Compound	Symmetry	Method	Remark	Enthalpy of mixing ΔH_mix from the P4/mmm end members KNaNb2O6 and KNaTa2O6 [meV/atom]
KNaTaNbO6	No. 47	RPA@r2SCAN	doubtful: the cell and its end members may not have kept one structure	4.146